With TASK, we obtain for an O vacancy with added H near the interface of amorphous HfO2 on amorphous InGaZnO4 (2.4 Å into the amorphous InGaZnO4 from interface 1) (remark: one site in one model; the glass itself may hold the carrier; the passivant doesn't stay bonded at the defect; includes a wider rearrangement of the stack; its depth differs with its charge; the same calculation in HSE06 missed its lab check) a (+3/+1) charge transition level above the VBM of amorphous InGaZnO4 of 2.30 eV.
With optB88-vdW//r²SCAN+rVV10, we obtain for the reaction [C2H3O2]* + MoF6 → F* + [C2H3O2]MoF5* at a full inhibitor layer of acetic acid (bound by AcOH → C2H3O2* + ½ H2; 5.6 per nm²) on bare TiN(100) surface (cell footprint 1.78 nm²) (remark: not checked against measurements) a final-state energy with products adsorbed, relative to reactants at infinite separation of -1.45 eV.